Simulation summary

Task: estimate the LC-ωPBE-D3(BJ)/SMD//B3LYP-D4 result for water-induced Si-C bond scission in the Si(CH2SiH3)F2-CH2SiH3 cluster model of SiC or SiCO in aqueous solution (3 additional explicit water molecules, pure water, direct pathway without an adduct) (remark: this method missed its lab check).
Answer: activation free energy at 25 °C (largest rise from the reactants or any earlier minimum) 169.8 kJ mol⁻¹ and log₁₀(k_TST/s⁻¹) per bond (pure H₂O, 25 °C) -17.0

Task: estimate the r2SCAN result for an O atom (bonded to 1 In, 1 Ga and 1 Zn; to 2 Ga and 1 Zn without the defect; 3.78 Å from the defect) at an O vacancy (charge +2; the missing O was bonded to 3 In and 1 Zn; nearest metals In at 2.2 Å, In at 2.4 Å, In at 2.8 Å, In at 3.3 Å and Zn at 3.5 Å) in underdense amorphous InGaZnO4 of density 5.53 g/cm³ (remark: not checked against measurements; a learned potential made the glass; includes a lasting rearrangement of the glass; without the cell's charged background, about 0.2 eV higher per unit of positive charge; with the core hole its sign may differ).
Answer: initial-state oxygen 1s core-electron binding energy minus its mean value in the film without defects -0.17 eV and ΔEB(O 1s, initial state) with respect to the same site in the defect-free cell 0.11 eV

Task: estimate the HSE06 result for Zn at the Sn site of monolayer SnS in its puckered, phosphorene-type phase (free-standing) (remark: the defect holds the carrier little better than the perfect sheet does; an unsure charge correction; such values missed their lab check).
Answer: (2+/0) thermodynamic transition level above the valence band edge 0.10 eV, (2+/0) thermodynamic transition level below the conduction band edge 2.13 eV and ε(+2/0) vs. vacuum -5.11 eV

Task: estimate the r2SCAN+rVV10 result for a wurtzite Al0.67Sc0.33N(0001) film sandwiched between two Al(111) electrodes under short-circuit boundary conditions (8 cation planes thick, ordered alloy with zigzag chains of the rarer cation, fcc Al strained to fit the film, abrupt single-domain model, with 1/3 N removed for each outermost cation at its top interface, polarized away from the top interface, planes counted from the interface that the polarization points away from) (remark: not checked against measurements).
Answer: out-of-plane polar off-centering of cations relative to anions in cation plane 8 0.55 Å

Task: estimate the r2SCAN-D4/SMD//B3LYP-D4 with 12 explicit outer waters result for the formation of the neutral aqueous complex [CrF3(H2O)3] from [CrF2(H2O)4]⁺ and F⁻ with release of H2O (remark: the same calculation in ωB97M-V/SMD missed its lab check; the method's mean absolute error on like measurements is 1.9 log units).
Answer: log₁₀ K_bind (25 °C) 2.9

Task: estimate the RPBE + harmonic transition-state theory on rescaled rev-vdW-DF2 geometries and vibrations result for outward diffusive transport of O at the mixed Ni–Si termination of NiSi(111) (axes b < a < c, the most weakly bound atom of an adsorbed layer of 5.2 O atoms/nm² (4 per cell), with the others left on the surface, from its most stable site up to 2.15 Å deep to that on the surface) (remark: not checked against measurements; the layer reconstructs the surface, and other reconstructions may be lower; rough, as the saddle is mainly a motion of other atoms; the saddle leads to a state with a displaced host atom).
Answer: log₁₀[k(200 °C)/s⁻¹] 8.3, log₁₀[k(300 °C)/s⁻¹] 9.1 and log₁₀[k(400 °C)/s⁻¹] 9.8

Task: estimate the RPBE result for migration of the Sn_Rh–Vac_Rh pair in face-centered cubic rhodium metal (path: the lowest for long-range travel) (remark: the same calculation in PBEsol missed its lab check).
Answer: lowest principal component of the activation elastic dipole tensor, transition state minus the orientation average of the ground state (positive if the crystal expands) -1.1 eV, ΔP2 (ΔP1 ≤ ΔP2 ≤ ΔP3), principal values of the saddle-point elastic dipole minus the orientation-averaged ground-state dipole, positive = expansive 2.6 eV and largest eigenvalue of ΔPij = Pij(saddle) − ⟨Pij(ground state)⟩ averaged over orientations (positive for lattice expansion) 12.9 eV

Q: What does LAK + Boltzmann transport with a constant relaxation time give for Zr3O (space group No. 182) (r2SCAN-optimized geometry) (remark: the same calculation in r2SCAN missed its lab check on Hall coefficients for a constant mean free path; a component's sign depends on the scattering that is assumed; so anisotropic that a polycrystal's value can lie far from the mean)?
A: The low-field ordinary Hall constant at 295 K for a field applied along the a direction (positive if hole-like) is -1.05 ×10⁻¹⁰ m³/C, the normal Hall coefficient at 295 K in a weak magnetic field parallel to c (negative for n-type conduction) is 8.66 ×10⁻¹⁰ m³/C and the orientationally averaged weak-field ordinary Hall coefficient at 295 K is 2.19 ×10⁻¹⁰ m³/C.